Calculated properties

When the (100) face of MnFe₃Co in Imm2 (3.6 Å thick film) is calculated with hybrid DFT (HSE06), the electronic density of states near the Fermi level (within about 0.2 eV) is 0.218 states/eV per atom, the spin polarization near EF is -0.24 % and the largest on-site spin moment is 4.050 Bohr magnetons.
When the (001) surface of rock-salt InSe in Fm-3m (8.7 Å film) is calculated with DFT (r2SCAN), the electronic density of states near the Fermi level (within about 0.2 eV) is 0.390 states/eV per atom.
When the (101̄0) face of TiNiGa in P6̄2m (5.8 Å thick film) is calculated with DFT (r2SCAN), the electronic density of states near the Fermi level (within about 0.2 eV) is 0.996 states/eV per atom.
When the (112̄0) face of Sr₂Ni₃ in P3̄m1 (8.1 Å thick film) is calculated with DFT (r2SCAN), the electronic density of states near the Fermi level (within about 0.2 eV) is 1.138 states/eV per atom.
We ran DFT (r2SCAN) on the (100) face of Ni₂AuIn in I4̄m2 (3.8 Å thick film) and found that its electronic density of states near the Fermi level (within about 0.2 eV) is 1.034 states/eV per atom, its spin polarization near EF is -76.08 % and its largest on-site spin moment is 0.640 Bohr magnetons.
When SmAgPb in P63mc is calculated with TM (remark: doubtful), the electronic density of states near the Fermi level (within about 0.2 eV) is 2.778 states/eV per atom.
We ran hybrid DFT (HSE06) on the (001) face of NbWMo₂C₂ in P2₁ (6.1 Å thick film) and found that its electronic density of states near the Fermi level (within about 0.2 eV) is 0.516 states/eV per atom.
When the (010) face of La₂AgSi in P2₁/m (8.8 Å thick film) is calculated with DFT (LDA), the electronic density of states near the Fermi level (within about 0.2 eV) is 1.089 states/eV per atom.
We ran N12 on the (100) face of PtNi₂ in C2/m (11.6 Å thick film) and found that its electronic density of states near the Fermi level (within about 0.2 eV) is 1.636 states/eV per atom, its spin polarization near EF is -64.89 % and its largest on-site spin moment is 0.746 Bohr magnetons.
When the (100) surface of Ni2ZrGe2 in I4/mmm (3.8 Å film) is calculated with HSE12s, the electronic density of states near the Fermi level (within about 0.2 eV) is 0.449 states/eV per atom.
We ran rMS-RPBEl on BaCoNiP2 in I-4m2 and found that its electronic density of states near the Fermi level (within about 0.2 eV) is 0.839 states/eV per atom.
We ran hybrid DFT (HSE06) on FeNi₄Al in C2/m and found that its electronic density of states near the Fermi level (within about 0.2 eV) is 0.265 states/eV per atom, its spin polarization near EF is -9.98 % and its largest on-site spin moment is 3.404 Bohr magnetons.
When the (100) face of WCo₃ in I4/mmm (3.6 Å thick film) is calculated with DFT (PBEsol), the electronic density of states near the Fermi level (within about 0.2 eV) is 1.381 states/eV per atom, the spin polarization near EF is -39.99 % and the largest on-site spin moment is 1.143 Bohr magnetons.
When MgVCo2 in P4/mmm is calculated with DFT (PBEsol), the electronic density of states near the Fermi level (within about 0.2 eV) is 0.805 states/eV per atom, the average electron speed at the Fermi level is 2.042 10⁵ m/s, the spin polarization near EF is 24.71 %, the VRH shear modulus G is 71.19 GPa, the Young's modulus E in the Hill approximation is 182.9 GPa and the elastic constant C11 is 247.6 GPa.
When the (100) face of YB₂C in Pbam (13.4 Å thick film) is calculated with HSE12s, the electronic density of states near the Fermi level (within about 0.2 eV) is 0.155 states/eV per atom.
When a two-dimensional (2D) nanosheet of NbWSSe₃ in Pmn2₁ (1L) is calculated with DFT (r2SCAN), the electronic density of states near the Fermi level (within about 0.2 eV) is 0.419 states/eV per atom.
When a (100)-oriented film of HfZrMo (t ≈ 8 Å, outermost Zr atoms replaced with Sc) is calculated with hybrid DFT (HSE06), the electronic density of states near the Fermi level (within about 0.2 eV) is 0.846 states/eV per atom.
We ran hybrid DFT (HSE06) on the (110) face of InGaAsSb in P4mm (13.4 Å thick film) and found that its electronic density of states near the Fermi level (within about 0.2 eV) is 0.298 states/eV per atom.
When the (11-20) surface of Sc2PBi in R3m (3.7 Å film) is calculated with DFT (r2SCAN), the electronic density of states near the Fermi level (within about 0.2 eV) is 0.132 states/eV per atom.
We ran HSEsol on the (001) surface of MgPd2As in Pnma (8.4 Å film) and found that its electronic density of states near the Fermi level (within about 0.2 eV) is 0.367 states/eV per atom.
When the (001) face of CaLa₂Zn in Immm (12.3 Å thick film) is calculated with hybrid DFT (HSE06), the electronic density of states near the Fermi level (within about 0.2 eV) is 1.025 states/eV per atom.
When a (11-20) film of LaScSe2 (about 12 Å thick (on the ordered crystal's own axes), with Lu for the outermost La) is calculated with DFT (PBEsol), the electronic density of states near the Fermi level (within about 0.2 eV) is 0.567 states/eV per atom.
When the (0001) face of La₂Pd₆B in R3̄m (20.5 Å thick film) is calculated with optPBE-vdW, the electronic density of states near the Fermi level (within about 0.2 eV) is 0.350 states/eV per atom.
We ran hybrid DFT (HSE06) on the (110) face of SrCa₂Zn₃ in P4/mmm (10.4 Å thick film) and found that its electronic density of states near the Fermi level (within about 0.2 eV) is 0.737 states/eV per atom.
We ran DFT (r2SCAN) on the (110) face of Ti₆Ni₂N in C2/m (11.4 Å thick film) and found that its electronic density of states near the Fermi level (within about 0.2 eV) is 0.851 states/eV per atom.
When the (110) surface of ScHfRuCo in F-43m (6.7 Å film) is calculated with r²SCAN+rVV10 (remark: doubtful), the electronic density of states near the Fermi level (within about 0.2 eV) is 0.880 states/eV per atom.
When the (110) surface of ScPt2In in P4/mmm (12.1 Å film) is calculated with DFT (PBEsol) (remark: doubtful), the electronic density of states near the Fermi level (within about 0.2 eV) is 0.454 states/eV per atom.
We ran DFT (r2SCAN) on YGe in I41/amd and found that its electronic density of states near the Fermi level (within about 0.2 eV) is 0.661 states/eV per atom.
When the (112̄0) face of Sc₂AuGa₃ in P3m1 (8.6 Å thick film) is calculated with r²SCAN+SOC, the electronic density of states near the Fermi level (within about 0.2 eV) is 0.591 states/eV per atom.
When the (101̄0) face of ReB2-type ruthenium diboride in P6₃/mmc (10.0 Å thick film) is calculated with r²SCAN+rVV10 (remark: doubtful), the electronic density of states near the Fermi level (within about 0.2 eV) is 0.346 states/eV per atom.
When the (010) surface of Pd5Sn2 in Ibam (12.5 Å film) is calculated with hybrid DFT (HSE06) (remark: doubtful), the electronic density of states near the Fermi level (within about 0.2 eV) is 0.370 states/eV per atom.
When the (110) face of TiNi₄Al₅ in P4/mmm (8.1 Å thick film) is calculated with DFT (PBEsol), the electronic density of states near the Fermi level (within about 0.2 eV) is 0.585 states/eV per atom.